DFT results

TiAu2Al (Fm-3m) / PBEsol / electronic DOS in a window of about ±0.4 eV centered on the Fermi energy: 0.668 states/eV per atom